DFT results

With r²SCAN+rVV10 on rev-vdW-DF2 geometries, we obtain for an ordered monolayer of the alcohol C18H38O (R-OH → RO* + ½ H2, R = octadecyl) on bare TiN(100) (3.2 molecules per nm², 2 per cell) (remark: this kind of calculation missed its lab check; such changes were mostly too negative) a work function change upon coating of 0.36 eV.